Compound	System	Theory	Remark	Result
ordinary Si-O bond near the interface of SiO2 with Si(001)	0.7 Å into the amorphous SiO2 from interface 1, total charge 0, reaction: among the atoms of Si-O + HF, a step that breaks F-H and forms Si-F and O-H	HISS	one path at one site in one model; a more direct path may be much lower; not checked against measurements	transition-state energy, ETS, with the bare neutral site and HF in the gas phase as the energy zero 1.12 eV
Cl dopant at the O site of amorphous Ga-Zn-O with cation ratio Ga:Zn = 1:5	O site, d(Ga–O) = 1.82, 1.84 Å and d(Zn–O) = 1.98 Å in the defect-free cell	r²SCAN	a learned potential made the glass; not checked against measurements; one site in one model	Fermi level, counted upwards from the conduction band minimum, at which the ion takes two electrons and parts into a neutral O vacancy and a distant ion (charge +1) 0.20 eV